Computed values

r²SCAN run on AgGaS2O8 (C2/m) finished: electron density of states mass = 0.49 m_e, effective density of conduction states at 300 K = 8.6e+18 per cm³, distance to the next conduction band = 2.26 eV, hole mass = 6.1 m_e, hole density of states mass = 11 m_e, effective density of valence states at 300 K = 9.1e+20 per cm³
r2SCAN+U shifted to the HSE06 gap run on Co9Ba2O14 (R-3) finished: refractive index at 589 nm (across c) = 2.48, refractive index at 589 nm (along c) = 2.49
r²SCAN run on CaCu2Ge (P63/mmc) finished: resistivity times mean free path along worst axis = 31.7 ×10⁻¹⁶ Ω m²
r²SCAN run on BaSeF6 (R-3m) finished: field gradient Vzz (Ba) = 3.61 ×10²¹ V/m², field gradient's asymmetry (Ba) = 0.00, quadrupole coupling size (Ba) = 20.6 MHz, highest NQR line (Ba) = 10.3 MHz, field gradient Vzz (Se) = -0.077 ×10²¹ V/m², field gradient's asymmetry (Se) = 0.00
r²SCAN run on BiNaF6 (R-3) finished: gap slope with pressure = -53.0 meV/GPa, calculated gap slope with log volume = 0.53 eV, calculated least direct gap slope with log volume = 0.44 eV, hydrostatic bulk modulus = 9.9 GPa
r²SCAN run on ScBC (P6_3/mmc) finished: interband ε2 (3 eV) = 13, interband ε2 (5 eV) = 5.0
HSE run on NaTl2PaTe4 (P2/m) finished: calculated band gap = 0.98 eV
r²SCAN run on HfCl4 (P2/c) finished: r2SCAN gap without the coupling = 4.33 eV
r2SCAN shifted to the HSE06 gap run on CaGa2O4 (Pna21) finished: refractive index at 589 nm (along a) = 1.80, refractive index at 589 nm (along b) = 1.77, refractive index at 589 nm (along c) = 1.80; vs experimental value: CaGa2O4 (phase not stated): refractive index 1.751 (at 589 nm, least principal value)
r2SCAN+rVV10 run on NBrCl (P-1) finished: energy above hull = 14 meV/atom, cohesive energy = 2.62 eV/atom, density = 2.72 g/cm³
r²SCAN run on Gd3NbO7 (P-1) finished: bulk modulus = 160 GPa
r²SCAN run on Ba3Ni4In4 (I-43m) finished: bulk modulus = 56 GPa